{"compound": "*HCO → *CH + *O over Ru(0001)", "method": "harmonic transition-state theory on RPBE//rev-vdW-DF2", "log10 of the forward rate constant in s⁻¹ (200 °C)": 4.0, "log10 of the forward rate constant in s⁻¹ (300 °C)": 5.6, "log10 of the forward rate constant in s⁻¹ (400 °C)": 6.7, "log10 of the backward rate constant in s⁻¹ (300 °C, per site at unit coverages)": -4.8}
{"compound": "amorphous gallium-zinc oxide (1:5 Ga:Zn)", "system": "O atom (bonded to 1 Ga and 3 Zn; 3.02 Å from the defect) at interstitial H (charge -1; as H on metal; nearest metals Zn at 1.6 Å, Zn at 1.7 Å, Zn at 3.2 Å, Zn at 3.2 Å and Zn at 3.2 Å)", "method": "r2SCAN", "remark": "not checked against measurements; a learned potential made the glass; usually not the lowest form at this charge; without the cell's charged background, about 0.2 eV higher per unit of positive charge; with the core hole its sign may differ", "initial-state O 1s binding-energy shift (relative to its element's mean in the defect-free film) [eV]": 0.37, "initial-state O 1s binding-energy shift (relative to the same atom without the defect) [eV]": -0.08}